First-principles data

formula & space group & theory & κ_L along a at 300 K (BTE, r2SCAN) [W m⁻¹ K⁻¹] & lattice thermal conductivity along the b axis at 300 K (BTE, r2SCAN) [W m⁻¹ K⁻¹] & κ_L,c(300 K) from DFT (r2SCAN) + phonon BTE [W m⁻¹ K⁻¹] & cutoff MFP giving half of the total lattice thermal conductivity at 300 K by the BTE with the r2SCAN meta-GGA [nm] & r2SCAN-BTE orientationally averaged lattice thermal conductivity at 300 K in the isotopically pure limit [W m⁻¹ K⁻¹] & four-phonon contribution to the total scattering rate of heat-carrying phonons at 300 K (BTE, r2SCAN) [%] \\
\hline
RbB2AsO6 & R-3 & DFT (r2SCAN) & 11.95 & 11.95 & 2.40 & 22.1 & 8.90 & 9.5 \\